Zr₂HfC₃ (I4/mmm), on the lattice of Zr2TaC3
functional: PBEsol
electronic density of states near the Fermi level (within about 0.2 eV): 0.140 states/eV per atom

AgAl (P6₃/mmc)
functional: WC
electronic density of states near the Fermi level (within about 0.2 eV): 0.334 states/eV per atom
average electron speed at the Fermi level: 8.254 10⁵ m/s

NiAs-type VP (P63/mmc)
functional: PBE
electronic density of states near the Fermi level (within about 0.2 eV): 0.647 states/eV per atom

W₇Nb (Pm-3)
functional: PBE
remark: doubtful
electronic density of states near the Fermi level (within about 0.2 eV): 0.521 states/eV per atom

V₃CdN (Pm-3m), on the lattice of Ni3CdN
functional: PBEsol
electronic density of states near the Fermi level (within about 0.2 eV): 1.201 states/eV per atom
shear modulus (VRH average): 106.3 GPa
Young's modulus (Voigt–Reuss–Hill average): 290.4 GPa
elastic stiffness coefficient c11: 518.4 GPa
elastic stiffness coefficient c12: 283.2 GPa
elastic stiffness coefficient c44: 99.38 GPa

BaCd (Pm-3m)
functional: rSCAN
electronic density of states near the Fermi level (within about 0.2 eV): 0.733 states/eV per atom
average electron speed at the Fermi level: 6.255 10⁵ m/s

AlB2-type YB₂, at 12 GPa
functional: LDA
electronic density of states near the Fermi level (within about 0.2 eV): 0.353 states/eV per atom
average electron speed at the Fermi level: 5.639 10⁵ m/s

Ti₂CSn (P6₃/mmc), on the lattice of Ti2CGe
functional: PBE
electronic density of states near the Fermi level (within about 0.2 eV): 0.395 states/eV per atom

TaMo₂N₃ (P-62m)
functional: AM05
electronic density of states near the Fermi level (within about 0.2 eV): 0.521 states/eV per atom

HfRuPtSi₂ (I-4m2)
functional: PBEsol
electronic density of states near the Fermi level (within about 0.2 eV): 0.357 states/eV per atom
shear modulus (VRH average): 95.09 GPa
Young's modulus (Voigt–Reuss–Hill average): 248.5 GPa
elastic stiffness coefficient c11: 327.4 GPa
elastic stiffness coefficient c12: 164.3 GPa
elastic stiffness coefficient c13: 140.9 GPa

LiNiBC (P4/nmm)
functional: PBEsol
electronic density of states near the Fermi level (within about 0.2 eV): 0.647 states/eV per atom

CsCl-type MgPd
functional: PBE
electronic density of states near the Fermi level (within about 0.2 eV): 0.448 states/eV per atom
average electron speed at the Fermi level: 7.878 10⁵ m/s
orientationally averaged unscreened plasma frequency: 7.630 eV
product of resistivity and electron mean free path, averaged over directions: 7.999 10⁻¹⁶ Ω m²

ZrMoNb₂N₄ (P-6m2)
functional: LDA
electronic density of states near the Fermi level (within about 0.2 eV): 0.380 states/eV per atom

Cd₂ZnGe (F-43m)
functional: PBEsol
electronic density of states near the Fermi level (within about 0.2 eV): 0.325 states/eV per atom
average electron speed at the Fermi level: 9.697 10⁵ m/s

gray tin (Sn), +2.25% biaxial strain in the (110) plane, other dimensions held
functional: PBEsol
electronic density of states near the Fermi level (within about 0.2 eV): 0.094 states/eV per atom
elastic strain energy: 9.400 meV atom⁻¹
direction-averaged in-plane stress σ_ip (positive for tension): 1.988 GPa

AlB2-type LuB₂ (P6/mmm)
functional: PBE
electronic density of states near the Fermi level (within about 0.2 eV): 0.287 states/eV per atom
average electron speed at the Fermi level: 6.862 10⁵ m/s

HfAu₂Al (Fm-3m), on the lattice of HfAu2In
functional: LDA
electronic density of states near the Fermi level (within about 0.2 eV): 0.320 states/eV per atom
average electron speed at the Fermi level: 7.789 10⁵ m/s

fcc Cu
functional: r2SCAN
electronic density of states near the Fermi level (within about 0.2 eV): 0.285 states/eV per atom
average electron speed at the Fermi level: 11.41 10⁵ m/s
orientationally averaged unscreened plasma frequency: 9.261 eV
product of resistivity and electron mean free path, averaged over directions: 6.579 10⁻¹⁶ Ω m²
experiment: plasma energy 9.3 eV (bulk)

CaCu5-type LaCu5 (P6/mmm)
functional: r2SCAN
electronic density of states near the Fermi level (within about 0.2 eV): 0.643 states/eV per atom

AuCu3-type YIn₃ (Pm-3m)
functional: PBEsol
electronic density of states near the Fermi level (within about 0.2 eV): 0.470 states/eV per atom
shear modulus (VRH average): 30.41 GPa
Young's modulus (Voigt–Reuss–Hill average): 78.53 GPa
elastic stiffness coefficient c11: 100.5 GPa
elastic stiffness coefficient c12: 43.77 GPa
elastic stiffness coefficient c44: 31.86 GPa

NbMo (Cmme)
functional: r2SCAN
electronic density of states near the Fermi level (within about 0.2 eV): 0.639 states/eV per atom
average electron speed at the Fermi level: 6.438 10⁵ m/s
shear modulus (VRH average): 76.34 GPa
Young's modulus (Voigt–Reuss–Hill average): 205.2 GPa
orientationally averaged unscreened plasma frequency: 7.457 eV
product of resistivity and electron mean free path, averaged over directions: 7.048 10⁻¹⁶ Ω m²

YAg₂B₂C (I4/mmm)
functional: PBEsol
electronic density of states near the Fermi level (within about 0.2 eV): 0.250 states/eV per atom
shear modulus (VRH average): 53.70 GPa
Young's modulus (Voigt–Reuss–Hill average): 143.9 GPa
elastic stiffness coefficient c11: 210.1 GPa
elastic stiffness coefficient c12: 141.3 GPa
elastic stiffness coefficient c13: 93.41 GPa

Hf₂Pd (I4/mmm), +0.5% biaxial strain in the (001) plane
functional: r2SCAN
electronic density of states near the Fermi level (within about 0.2 eV): 0.577 states/eV per atom
average electron speed at the Fermi level: 5.021 10⁵ m/s
orientationally averaged unscreened plasma frequency: 4.756 eV
ħω_p,ab: 4.851 eV
ω_p ∥ c: 4.559 eV
product of resistivity and electron mean free path, averaged over directions: 12.26 10⁻¹⁶ Ω m²

TiTaCN (P4/mmm)
functional: SCAN
electronic density of states near the Fermi level (within about 0.2 eV): 0.346 states/eV per atom
average electron speed at the Fermi level: 7.993 10⁵ m/s